DFT results

Calculations on Nb1 Sc1 (space group Pm-3m, No. 221) with r²SCAN yield a net magnetic moment of 0.00 μB per atom.